DFT results

plasma-free ALD of Ru on Ru(10-15) with cyclopentadienyl(ethyl)ruthenium dicarbonyl pulsed first, O2 second and H2 third, doses: 10 Pa for 2 s then 100 Pa for 10 s then 100 Pa for 10 s, with 5 s purges by a mean-field microkinetic model on RPBE//rev-vdW-DF2 (worse than guessing on published processes) (remark: this model missed its lab check; every site acts as a step edge in the model; the precursor already loosens a ligand as it lands; the model has no sink for the precursor's carbon, so any that stays limits growth; etching; that may be false, as this functional puts deposition too far uphill; etching may be this functional's error) → net Ru loading per cycle at T = 300 °C -190 atoms/nm²